{"compound": "intermetallic PtNi₈", "space_group": "I4/mmm", "method": "EAM (force field)", "K0 [GPa]": 195}